compound & symmetry & system & method & remark & ionization potential [eV] & experiment \\
\hline
titanium oxide TiO$_{2}$ & Pnma & (010) slab, 7.5 Å thick film & DFT-HSE06 & - & 8.78 & TiO2 (anatase, I41/amd): ionisation energy = 7.3 eV (valence band maximum relative to vacuum) \\
HfO2 & Pca21 & (100) surface, 5.2 Å film & DFT (LDA) & doubtful: a label or description may not fit the structure that was computed & 7.73 & - \\
CdIn4As4S & R3m & (11-20) surface, 4.3 Å film & DFT-PBE & - & 5.19 & - \\
strontium magnesium zinc nitride Sr$_{4}$MgZnN$_{4}$ & Cmmm & (100) slab, 5.4 Å thick film & DFT (LDA) & - & 2.57 & - \\